SevenNet-l3i5 (machine-learned potential) gives Y3Co2Ga (space group P4/mmm) an elastic constant C11 of 130.0 GPa, an elastic constant C12 of 59.89 GPa, an elastic constant C13 of 66.38 GPa, an elastic constant C33 of 105.5 GPa and an elastic constant C44 of -2.78 GPa.
MACE-MPA-0 (machine-learned potential) predicts that Pt2InGa (space group P4/mmm) has an elastic constant C11 of 118.9 GPa, an elastic constant C12 of 153.4 GPa, an elastic constant C13 of 133.8 GPa, an elastic constant C33 of 193.1 GPa and an elastic constant C44 of 1.89 GPa.
SevenNet-l3i5 (machine-learned potential) predicts that Au2SnCuIn2 (space group P-4m2) has an elastic constant C11 of 72.46 GPa, an elastic constant C12 of 64.70 GPa, an elastic constant C13 of 59.74 GPa, an elastic constant C33 of 70.87 GPa and an elastic constant C44 of -8.37 GPa.
PET-OMat-S (machine-learned potential) gives La2Cu (space group R-3m) (remark: doubtful: the cell is unstable against strain in DFT) an elastic constant C11 of 29.12 GPa, an elastic constant C12 of 29.30 GPa, an elastic constant C13 of 23.09 GPa, an elastic constant C33 of 28.76 GPa and an elastic constant C44 of 13.58 GPa.
SevenNet-0 (machine-learned potential) gives ScTi2PtN (space group I4/mcm) an elastic constant C11 of 254.7 GPa, an elastic constant C12 of 141.9 GPa, an elastic constant C13 of 112.6 GPa, an elastic constant C33 of 225.8 GPa and an elastic constant C44 of -19.55 GPa.
DFT (PBEsol) gives SrSn2Sb2 (space group R-3m) (remark: doubtful: the cell is unstable against strain in DFT) an elastic constant C11 of 45.58 GPa, an elastic constant C12 of 22.72 GPa, an elastic constant C13 of 17.48 GPa, an elastic constant C33 of 36.14 GPa and an elastic constant C44 of -9.88 GPa.
PET-OMAD-S (machine-learned potential) predicts that LaZnGa3 (space group I4mm) has an elastic constant C11 of 90.54 GPa, an elastic constant C12 of 62.51 GPa, an elastic constant C13 of 48.04 GPa, an elastic constant C33 of 116.6 GPa and an elastic constant C44 of -2.25 GPa.
DFT (PBEsol) predicts that CuSi (space group Pm-3m) (remark: doubtful: the cell is unstable against strain in DFT) has an elastic constant C11 of 78.96 GPa, an elastic constant C12 of 144.7 GPa and an elastic constant C44 of 2.50 GPa.
MACE-MPA-0 (machine-learned potential) predicts that TiPtCuZn (space group I-4m2) has an elastic constant C11 of 248.6 GPa, an elastic constant C12 of 67.51 GPa, an elastic constant C13 of 151.1 GPa, an elastic constant C33 of 160.4 GPa and an elastic constant C44 of 75.78 GPa.
PET-OMat-S (machine-learned potential) predicts that Hf2PdNi3Al2 (space group P-4m2) has an elastic constant C11 of 189.1 GPa, an elastic constant C12 of 141.3 GPa, an elastic constant C13 of 140.9 GPa, an elastic constant C33 of 193.4 GPa and an elastic constant C44 of -0.13 GPa.
PET-OMAD-S (machine-learned potential) gives HfTaV2Ge2 (space group P4mm) an elastic constant C11 of 200.2 GPa, an elastic constant C12 of 201.4 GPa, an elastic constant C13 of 101.9 GPa, an elastic constant C33 of 329.6 GPa and an elastic constant C44 of 83.58 GPa.
PET-OMAD-S (machine-learned potential) gives Tl2CuSbS4 (space group I-42m) (remark: doubtful: the cell is unstable against strain in DFT) an elastic constant C11 of 34.88 GPa, an elastic constant C12 of 33.76 GPa, an elastic constant C13 of 32.71 GPa, an elastic constant C33 of 87.71 GPa and an elastic constant C44 of -24.58 GPa.
PET-OMAD-S (machine-learned potential) gives HfAuZnIn (space group F-43m) an elastic constant C11 of 110.3 GPa, an elastic constant C12 of 122.5 GPa and an elastic constant C44 of 39.59 GPa.
DFT (PBEsol) gives PtRh4Ti5 (space group P4/mmm) (remark: doubtful: the cell is unstable against strain in DFT) an elastic constant C11 of 204.6 GPa, an elastic constant C12 of 258.0 GPa, an elastic constant C13 of 152.1 GPa, an elastic constant C33 of 333.3 GPa and an elastic constant C44 of 60.24 GPa.
DFT (PBEsol) gives ZrSn2CuN (space group P4/mmm) an elastic constant C11 of 130.7 GPa, an elastic constant C12 of 71.96 GPa, an elastic constant C13 of 49.11 GPa, an elastic constant C33 of 332.5 GPa and an elastic constant C44 of -10.10 GPa.
PET-OMAD-S (machine-learned potential) gives Ga4Al3N3Sb4 (space group R3m) an elastic constant C11 of 47.93 GPa, an elastic constant C12 of 72.81 GPa, an elastic constant C13 of 57.01 GPa, an elastic constant C33 of 132.7 GPa and an elastic constant C44 of 26.20 GPa.
optB88-vdW predicts that LiICl2 (space group P63/mmc) (remark: doubtful: the cell is unstable against strain in DFT) has an elastic constant C11 of 29.51 GPa, an elastic constant C12 of 10.62 GPa, an elastic constant C13 of 12.63 GPa, an elastic constant C33 of 97.58 GPa and an elastic constant C44 of -6.28 GPa.
DFT (PBEsol) gives KClF2 (space group R-3m) an elastic constant C11 of 24.52 GPa, an elastic constant C12 of 13.51 GPa, an elastic constant C13 of 15.74 GPa, an elastic constant C33 of 29.87 GPa and an elastic constant C44 of -1.42 GPa.
PET-OMAD-S (machine-learned potential) gives Zr3C2 (space group R3m) an elastic constant C11 of 270.7 GPa, an elastic constant C12 of 77.21 GPa, an elastic constant C13 of 61.99 GPa, an elastic constant C33 of 210.7 GPa and an elastic constant C44 of -7.59 GPa.
hybrid DFT (HSE06) gives VCo3Se4 (space group P-43m) an elastic constant C11 of 83.42 GPa, an elastic constant C12 of 26.36 GPa and an elastic constant C44 of -11.59 GPa.
DFT (PBEsol) predicts that TaNi3 (space group Pm-3n) (remark: doubtful: the cell is unstable against strain in DFT) has an elastic constant C11 of 424.1 GPa, an elastic constant C12 of 144.2 GPa and an elastic constant C44 of -21.00 GPa.
BLYP gives SbAlO2S (space group P4mm) (remark: doubtful: the cell is unstable against strain in DFT) an elastic constant C11 of 186.3 GPa, an elastic constant C12 of 111.2 GPa, an elastic constant C13 of 50.95 GPa, an elastic constant C33 of 139.8 GPa and an elastic constant C44 of -580.6 GPa.
GFN1-xTB (tight binding) predicts that Ge3C (space group P-3m1) has an elastic constant C11 of 78.69 GPa, an elastic constant C12 of 42.39 GPa, an elastic constant C13 of 30.24 GPa, an elastic constant C33 of 162.5 GPa and an elastic constant C44 of 16.72 GPa.
SevenNet-l3i5 (machine-learned potential) gives LiRuP2O6 (space group R3) (remark: doubtful: it relaxed to a cell whose proportions differ from the given one's by over 8%) an elastic constant C11 of 33.93 GPa, an elastic constant C12 of 9.41 GPa, an elastic constant C13 of 0.64 GPa, an elastic constant C33 of 1.67 GPa and an elastic constant C44 of 0.09 GPa.
hybrid DFT (HSE06) gives Na2TlPSe4 (space group I-42m) (remark: doubtful: the cell is unstable against strain in DFT) an elastic constant C11 of 41.38 GPa, an elastic constant C12 of 14.82 GPa, an elastic constant C13 of 13.90 GPa, an elastic constant C33 of 25.50 GPa and an elastic constant C44 of 6.49 GPa.
PET-OMat-S (machine-learned potential) predicts that AgInC4N4 (space group P-43m) has an elastic constant C11 of 32.85 GPa, an elastic constant C12 of 34.21 GPa and an elastic constant C44 of 3.43 GPa.
hybrid DFT (HSE06) predicts that SnZn3Te4 (space group P-43m) has an elastic constant C11 of 49.42 GPa, an elastic constant C12 of 33.73 GPa and an elastic constant C44 of -7.19 GPa.
MACE-MPA-0 (machine-learned potential) predicts that MgNiPtZn (space group F-43m) (remark: doubtful: the cell is unstable against strain in DFT) has an elastic constant C11 of 122.6 GPa, an elastic constant C12 of 129.4 GPa and an elastic constant C44 of 80.86 GPa.
MACE-MPA-0 (machine-learned potential) gives Ag2SnH6 (space group P-3m1) (remark: doubtful: the cell is unstable against strain in DFT) an elastic constant C11 of -15.84 GPa, an elastic constant C12 of 73.68 GPa, an elastic constant C13 of 2.55 GPa, an elastic constant C33 of 17.68 GPa and an elastic constant C44 of -10.55 GPa.
MACE-MPA-0 (machine-learned potential) predicts that FeNi2Ge (space group Fm-3m) has an elastic constant C11 of 145.2 GPa, an elastic constant C12 of 177.5 GPa and an elastic constant C44 of 84.77 GPa.
MACE-MPA-0 (machine-learned potential) predicts that CdPd2Cu (space group Fm-3m) has an elastic constant C11 of 119.8 GPa, an elastic constant C12 of 121.0 GPa and an elastic constant C44 of 66.77 GPa.
optB88-vdW gives Pb2SnGeP4 (space group I-4) (remark: doubtful: the cell is unstable against strain in DFT) an elastic constant C11 of 95.46 GPa, an elastic constant C12 of 45.74 GPa, an elastic constant C13 of 33.75 GPa, an elastic constant C33 of 29.75 GPa and an elastic constant C44 of 18.05 GPa.